Computed values

Compound  Space group  Method  Result
BaPtAuAl5  Imm2  DFT-r2SCAN  bulk modulus B 81 GPa
In2Sn4Bi  Cmmm  DFT-r2SCAN  mean atoms-in-molecules (AIM) charge on In 0.09 e; mean atoms-in-molecules (AIM) charge on Sn -0.03 e; mean atoms-in-molecules (AIM) charge on Bi -0.07 e